First-principles data

| formula | system | theory | remark | result |
|---|---|---|---|---|
| pristine (0001) facet of β-phase Si<sub>3</sub>N<sub>4</sub> | N atom (bonded to 2 C and Hf) of intact adsorbed Hf(NEtMe)4, surface coverage 0.67 nm⁻² | r2SCAN on r2SCAN+rVV10 geometries | the surface is metastable, as it has a lower form; partly dissociated, with a bond stretched by over 18% | ground-state QTAIM charge of N -1.26 e; atoms-in-molecules (AIM) charge on N with the core vacancy present and its charge counted -1.19 e; adsorbate Bader electron gain in the core-hole state (overstates charge transfer) 0.26 |
| AlN | Y<sub>Al</sub>–Mg<sub>Al</sub> pair, charge state -1 | r2SCAN | - | Bader charge on a single N atom at 1.4 Å from the defect centre -2.22 e; Bader charge on a single N atom at 2.0 Å from the defect centre -2.37 e; q<sub>Bader</sub>(N) averaged over 2 atoms 2.8 Å from the defect center -2.28 e; q<sub>Bader</sub>(Al) averaged over 3 atoms 2.8 Å from the defect center 2.40 e; q<sub>Bader</sub>(N) averaged over 2 atoms 3.1 Å from the defect center -2.37 e; Bader charge on a single N atom at 3.6 Å from the defect centre -2.30 e |
| clean TiN(100) surface | N atom (in C3H8N; bonded to 2 C, and to Ti of the surface) of the adsorbed product of the step Zr(NEtMe)4 → Zr(NEtMe)3* + NEtMe*, surface coverage 0.86 nm⁻² | r2SCAN on r2SCAN+rVV10 geometries | the product may have lower forms; the hole is probably overscreened in this small cell | atoms-in-molecules (AIM) charge on N with the core vacancy present and its charge counted -1.19 e; adsorbate Bader electron gain in the core-hole state (overstates charge transfer) 0.61 |